DFT results

sodium tetrachlorobismuthate (NaBiCl4) (P-1, #2); r2SCAN+rVV10; static dielectric constant: 18
lithium pertechnetate (LiTcO4) (Cmcm, #63); r²SCAN; static dielectric constant: 7
rhombohedral CsGeBr3 (R3m); r2SCAN+rVV10; static dielectric constant: 14
SrBC3N3 (R-3c); r²SCAN; static dielectric constant: 12
dilithium phosphate (Li2HPO4) (P2_1, #4); r²SCAN; static dielectric constant: 6
CsCdScTe3 (Cmcm); r2SCAN+rVV10; static dielectric constant: 16
Ba2YAsO6 (Fm-3m); GGA-PBEsol; static dielectric constant: 21
zircon-type yttrium orthoarsenate (I4_1/amd, #141); r²SCAN; static dielectric constant: 9
Li2W4O13 (C2); r²SCAN; static dielectric constant: 37
α-zirconium nitride iodide; r2SCAN+rVV10; static dielectric constant: 16
BNT (NaBiTi2O6) (Pc, #7); r²SCAN; static dielectric constant: 71; vs experimental value: Bi0.5Na0.5TiO3 (alloy, R3c): static permittivity = 302.6 (ceramic, at 1 kHz)
Li4CuSbO5 (C2/m, #12); r²SCAN; static dielectric constant: 11